First-principles data

[DFT (PBE)] tetragonal zirconium dioxide, neutral Zr interstitial, 48-atom cell, O-rich growth conditions (remark: doubtful: it includes the strain energy of another functional's geometry): defect formation enthalpy ΔHf = 13.92 eV
[DFT (r2SCAN)] CdS in P-3m1, Sb substituting for Cd, 1 in 18 (remark: doubtful: it includes the strain energy of another functional's geometry): substitution energy E_sub = 1.88 eV
[PW91] SnGe2Te3 in Cm, (010) surface, 8.6 Å film (remark: doubtful: it includes the strain energy of another functional's geometry): γ_surf = 0.21 J/m2
[DFT (PBEsol)] Fe2CoNi in Pmmm (remark: doubtful): electronic DOS in a window of about ±0.2 eV centered on the Fermi energy = 1.072 states/eV per atom, spin polarization around the Fermi energy = -38.46 %
[hybrid DFT (HSE06)] H4MnO2Cl2 in C2/m, #12 (remark: not the ground state): theoretical maximum gap around the Fermi energy = 5.059 eV, theoretical E_gap (HOMO-LUMO) = 5.059 eV, largest single-site spin moment (m_max) = 4.593 μB
[DFT (PBEsol)] Be6Te5S in Cm, #8: average distance d_avg from S to the 4 nearest atoms = 2.151 angstrom, average distance d_avg from Te to the 4 nearest atoms = 2.425 angstrom
[MACE-MPA-0 (machine-learned potential)] Si3Ge5 in P-43m, #215: mean atomic volume = 22.0 Å3/atom
[TPSS] copper thiophosphate in Pmn21, #31, neutral S antisite on the Cu site (site 2 of 2), calculated in a cell of 32 atoms: total spin moment ms of the cell = 0.998 μB, largest single-site spin moment (m_max) = 0.228 μB